Simulation summary

When the point defect Pt_{i} in tetragonal ordered In0.5Al0.5P (P-4m2, tetragonal) is calculated with r2SCAN meta-GGA, the Pt–P nearest-neighbour bond length for charge +2 is 2.17 angstrom, the Pt–P nearest-neighbour bond length for charge +1 is 2.25 angstrom and the Pt–P nearest-neighbour bond length for charge 0 is 2.35 angstrom.